Simulation summary

Calculations on LaAcB₄C₂ (R-3m, No. 166) with r²SCAN yield a B_0 of 135 GPa.

With r²SCAN+rVV10, we obtain for the (210) surface of Tl2ZnCl4 (Pnma) a surface energy of 0.2 J m-2.

With r²SCANh, we obtain for SrMg₇Zn₁₆N₁₆ (P-3m1, No. 164) a magnetization M of 0.0 Bohr magnetons per atom.

With r²SCAN+rVV10, we obtain for LiTlBr4 (P21/c) a shear elastic modulus of 8 GPa and a Young's modulus E of 20 GPa.

With scattering in proportion to the density of states in r²SCAN with spin-orbit coupling, we obtain for Mg₂CdSb₂ (Ibca, No. 73) (temperature: 300, doping: 20) a Seebeck coefficient α with DOS-proportional scattering at an n-type carrier density of 10²⁰ cm⁻³ and 300 K of 7 uV/K and a S (p = 10²⁰ cm⁻³, T = 300 K, τ⁻¹ ∝ DOS) of 68 uV/K.

Calculations on Ta4NbRe5 (Pm) with r²SCAN yield a crystal density of 17.63 g/cm^3, an energy relative to the most stable decomposition products of 235 meV/atom, an E_coh of 7.84 eV/atom and an electronic DOS g(E_F) of 0.60 per eV per atom.

Calculations on the (110) facet of ordered ZnSe₀.₇₅S₀.₂₅ (P-43m, No. 215) with DD-RSH-CAM, as a correction to r²SCAN yield a depth of the DD-RSH-CAM conduction band minimum below the vacuum level of 3.62 eV and a DD-RSH-CAM ionization energy (IE) of the lowest-energy facet of 6.75 eV.

Calculations on CaTi₂Nb₄N₁₀ (Cm, No. 8) (compare: mixture) with PBEsol against the same mixture relaxed again yield a formation energy with respect to competing phases (PBEsol) of 87 meV/atom.

Calculations on Mo₂₀FeSi₄₂ (P2, No. 3) (compare: mixture) with LDA against the same mixture relaxed again yield a LDA decomposition energy (compound minus competing-phase mixture) of 49 meV/atom.

With r²SCAN, we obtain for Ca5As2O2 (Ima2) a magnetization M of 0.0 Bohr magnetons per atom.

With HSE06, we obtain for LiAgZn₄Al₂O₈ (P2₁, No. 4) a calculated electronic band gap of 2.8 eV.

Calculations on SrCaBe₄Al₄N₈ (P4/m, No. 83) with DD-r²SCANH with spin-orbit coupling yield an offset of the lowest direct gap above the band gap computed with DD-r²SCANH of 0.11 eV.

With r²SCAN, we obtain for the (01-12) facet of PdScO₂ (R-3m, No. 166) an electron work function of 4.5 eV.

Calculations on the (20-21) surface of MgPt3 (P63/mmc) with r²SCAN yield a surface energy of 1.7 J m-2.

With r²SCAN, we obtain for W2Re5Fe6 (R-3m) a V/N of 13 Å^3/atom.

Calculations on Cu2WSe4 (I-42m) with r²SCAN+rVV10 yield a crystal density of 6.33 g/cm^3, an energy relative to the most stable decomposition products of 6 meV/atom and an E_coh of 4.29 eV/atom.

With r²SCAN, we obtain for the (211) facet of Ba₄Ir₃Si₂₀ (Pm-3n, No. 223) an electron work function of 4.1 eV.

Calculations on Al₁₃AsP₁₀Se₃ (P3, No. 143) with DD-r²SCANH with spin-orbit coupling yield an offset of the lowest direct gap above the band gap computed with DD-r²SCANH of 0.03 eV.

Calculations on Ca₂Ta₃N₆ (P6₃/mcm, No. 193) with r²SCAN yield a V/N of 13 Å^3/atom.

With r²SCAN, we obtain for Zr₂ZnGa₅ (I4/mmm, No. 139) a V/N of 17 Å^3/atom.

With HSE06, we obtain for InOF (P6₃mc, No. 186) a calculated electronic band gap of 3.2 eV.

With HSE06, we obtain for SnB₄O₇ (Pmn2₁, No. 31) a calculated smallest direct gap of 5.44 eV and a calculated band gap with SOC of 4.75 eV.

Calculations on Ti₃W₂NiCu₃ (I4mm, No. 107) with r²SCAN yield a 300 K resistivity of 8-nm-wide square nanowires calculated with the r²SCAN functional of 26.7 micro-ohm cm.

Calculations on TlGa₅(OH)₆F₁₂ (P-1, No. 2) with r²SCAN yield a self-trapped hole (STH) binding energy of 1.31 eV and a depth of the hole polaron level of 2.82 eV.

Calculations on Zn2NiRe2TeO14 (P-31c) with HSEsol yield a calculated electronic band gap of 3.0 eV.

Calculations on Nb₈PdSi₂Sb₄ (I-42m, No. 121) with r²SCAN yield a crystal density of 8.41 g/cm^3, an energy relative to the most stable decomposition products of -10 meV/atom, an E_coh of 5.54 eV/atom and an electronic DOS g(E_F) of 0.52 per eV per atom.

Calculations on Hf₃InGaN₂ (P2/m, No. 10) with r²SCAN yield a V/N of 15 Å^3/atom.

Calculations on the (211) surface of TaFeCo (Imma) with r²SCAN yield an electron work function of 4.4 eV.

With r²SCAN, we obtain for LaTa₇O₁₉ (P-6c2, No. 188) a ΔH_f of -3.2 eV/atom.

With r²SCAN, we obtain for ordered RhGa₀.₅Al₀.₅ (Fm-3m, No. 225) a shear elastic modulus of 98 GPa and a Young's modulus E of 256 GPa.

With the study of adsorption in HSE06+D4 (starting from r²SCAN's structures), we obtain for the (0001) surface of Ni5Ta4O15 (R-3) (slab: large) an adsorption energy E_ads of OH calculated using HSE06 with the D4 dispersion correction of 1.28 eV.

Calculations on LiCuO2 (I41/amd) with r²SCAN+U yield a mean specific surface energy of the Wulff polyhedron of 0.54 J m-2, a Wulff area ratio A_{hkl}/A_total for the dominant form of 69 % and an elongation of the equilibrium crystal habit of 1.